Calculated properties

According to ωB97M-V//r2SCAN+rVV10, the reaction Zr(HCOO)2* + F* + HCOOH(g) → Zr(HCOO)3* + HF(g) at a top Zr atom (originally bonded to already come out onto the surface, 6.4 Å from its site, and has 6 F) on fluorinated m-ZrO₂(1̄11), F areal density 18.0 × 10¹⁴ cm⁻² (restructured surface, 1.33 nm² supercell) (remark: not checked against measurements; includes a rearrangement of the surface; the surface has many rebuilt forms, and lower ones may exist; the surface is metastable, as it has a lower form) has an energy change on ligand uptake of -0.03 eV.
At the RPBE//r2SCAN+rVV10 level, the reaction Ga(NMe2)2* + F* + Ga(NMe2)3(g) → Ga(NMe2)3* + GaF(NMe2)2(g) at a top Ga atom (originally bonded to 3 F and 2 O) on fluorinated β-Ga₂O₃(010) with 11.6 F/nm² (cell area 1.37 nm²) (remark: not checked against measurements; a state may be metastable; the surface is metastable, as it has a lower form) shows an energy change on ligand uptake of -0.43 eV.
According to r2SCAN+rVV10, the reaction Cu* + Cl* + CH4(g) → Cu(CH3)* + HCl(g) at a top Cu atom (originally bonded to 4 Cl) on CuCl2(001) (1.67 nm² cell) (remark: not checked against measurements; a lower magnetic state may exist; a state may be metastable; an electron also moves, which the equation doesn't show; its electronic state is in doubt) has an energy change on ligand uptake of 1.77 eV.
According to r2SCAN+rVV10, the reaction Hf* + HCOOH(g) → Hf(HCOO)* + H* (on O) at a top Hf atom (originally bonded to 6 O) on bare m-HfO₂(1̄11) surface (cell area 1.31 nm²) (remark: not checked against measurements) has an energy change on ligand uptake of -2.95 eV.
At the ωB97M-V//r2SCAN+rVV10 level, the reaction Al(acac)* + F* + Sn(acac)2(g) → Al(acac)2* + SnF(acac)(g) at a top Al atom (originally bonded to 2 O and 2 F) on amorphous Al₂O₃ film surface carrying 7.2 fluorine atoms per nm² (cell area 1.11 nm²) (remark: not checked against measurements; crowded by its periodic images; one patch of a glass that a learned potential made; the surface is metastable, as it has a lower form) shows an energy change on ligand uptake of -0.34 eV.
According to HSE06-D3(BJ)//r2SCAN+rVV10, the reaction Al* + F* + H(Me2amd)(g) → Al(Me2amd)* + HF(g) (Me2amd = N,N'-dimethylacetamidinate) at a top Al atom (originally bonded to 5 F) on fivefold-coordinated site on the α-AlF₃ (011̄2) surface (cell area 1.92 nm²) (remark: not checked against measurements) has an energy change on ligand uptake of -0.95 eV.
At the HSE06-D3(BJ)//r2SCAN+rVV10 level, the reaction Zn* + F* + HCOOH(g) → Zn(HCOO)* + HF(g) at a top Zn atom (originally bonded to 5 F) on (110) facet of ZnF₂ (cell area 1.65 nm²) (remark: not checked against measurements) shows an energy change on ligand uptake of -0.54 eV.
According to rev-vdW-DF2//r2SCAN+rVV10, the reaction ZrCl2* + F* + HCl(g) → ZrCl3* + HF(g) at a top Zr atom (originally bonded to 6 F) on amorphous ZrF4 (1.39 nm² cell) (remark: not checked against measurements; a state may be metastable; one site of one small amorphous model) has an energy change on ligand uptake of 0.78 eV.
At the HSE06-D3(BJ)//r2SCAN+rVV10 level, the reaction In(acac)2* + F* + Sn(acac)2(g) → In(acac)3* + SnF(acac)(g) at a top In atom (originally bonded to 3 O and 3 F) on In₂O₃(111) (bixbyite, Ia-3, fluorinated surface, 3.4 F/nm²) (cell area 1.78 nm²) (remark: not checked against measurements; a state may be metastable) shows an energy change on ligand uptake of 0.27 eV.
At the HSE06-D3(BJ)//r2SCAN+rVV10 level, the reaction Zr(CH3)2* + F* + CH4(g) → Zr(CH3)3* + HF(g) at the added Zr atom (originally bonded to 6 F) on β-ZrF₄(100) slab with one ZrF₄ unit added (cell area 1.54 nm²) (remark: not checked against measurements) shows an energy change on ligand uptake of 2.38 eV.
According to rev-vdW-DF2//r2SCAN+rVV10, the reaction Li* + pyridine(g) → Li(py)* (py = pyridine) at a top Li atom (originally bonded to 5 F) on (100) facet of LiF (cell area 1.18 nm²) (remark: not checked against measurements) has an energy change on ligand uptake of -0.43 eV.
According to RPBE//r2SCAN+rVV10, the reaction Sc* + pyridine(g) → Sc(py)* (py = pyridine) at a top Sc atom (originally bonded to 5 F) on ScF3(100) at its fivefold site (1.62 nm² cell) (remark: not checked against measurements) has an energy change on ligand uptake of -0.93 eV.
According to rev-vdW-DF2//r2SCAN+rVV10, the reaction Zn* + F* + CH3COOH(g) → Zn(CH3COO)* + HF(g) at a top Zn atom (originally bonded to 4 F and 1 O) on fluorinated wz-ZnO(101̄0), 11.9 F nm⁻² (cell area 1.34 nm²) (remark: not checked against measurements; the surface is metastable, as it has a lower form) has an energy change on ligand uptake of -0.28 eV.
At the ωB97M-V//r2SCAN+rVV10 level, the reaction Si* + F* + SiH4(g) → SiH* + SiH3F(g) at a top Si atom (originally bonded to 3 O and 1 F) on amorphous SiO2 with 4.1 F per nm² (1.45 nm² cell) (remark: not checked against measurements; one patch of a glass that a learned potential made) shows an energy change on ligand uptake of 0.25 eV.
At the r2SCAN+rVV10 level, the reaction Sn(tfac)* + Htfac(g) → Sn(tfac)2* + H* (on O) (tfac = trifluoroacetylacetonate) at a top Sn atom (originally bonded to 5 O) on bare rutile SnO2(110) (1.29 nm² cell) (remark: not checked against measurements; a state may be metastable; crowded by its periodic images; sensitive to the slab's thickness) shows an energy change on ligand uptake of -0.27 eV.
According to RPBE//r2SCAN+rVV10, the reaction La* + F* + H2O(g) → La(OH)* + HF(g) at a top La atom (originally bonded to 9 F) on LaF3(0001) (1.33 nm² cell) (remark: not checked against measurements) has an energy change on ligand uptake of 0.68 eV.
At the HSE06-D3(BJ)//r2SCAN+rVV10 level, the reaction Fe* + Cl* + H2(g) → FeH* + HCl(g) at a top Fe atom (originally bonded to 5 Cl) on (101̄4) facet of FeCl₂ (cell area 1.50 nm²) (remark: not checked against measurements; a structure isn't fully relaxed) shows an energy change on ligand uptake of 1.78 eV.
According to RPBE//r2SCAN+rVV10, the reaction Mo(acac)2* + Hacac(g) → Mo(acac)3* + 0.5 H2(g) at the added Mo atom (originally bonded to 4 Mo) on Mo(110) (one adatom) (cell area 1.75 nm²) (remark: not checked against measurements; a state may be metastable) has an energy change on ligand uptake of -0.69 eV.
According to HSE06-D3(BJ)//r2SCAN+rVV10, the reaction Ga(CH3)2* + F* + Al(CH3)3(g) → Ga(CH3)3* + AlF(CH3)2(g) at the added Ga atom (originally bonded to 6 F) on GaF₃(011̄2) plus one GaF₃ unit (cell area 2.01 nm²) (remark: not checked against measurements; a state may be metastable) has an energy change on ligand uptake of -0.17 eV.